Simulation summary

hybrid DFT (HSE06) predicts that the O-site N dopant in a-InGaZnO₄ (270 K/ps quench) (site mean, EF set to the CBM, μ values = ½E(N₂) and ½E(O₂)) (remark: a learned potential made the glass; not checked against measurements, and a related check on crystals missed; a single hole may be bound too weakly) has a formation energy in charge state 0 of 4.77 eV.